Calculated properties

According to B2GP-PLYP-D3(BJ)//ωB97X-D3(BJ), gaseous P(NH2) (name: amidophosphorus) (remark: not checked against measurements) has a vertical electron detachment energy of the anion of 0.53 eV.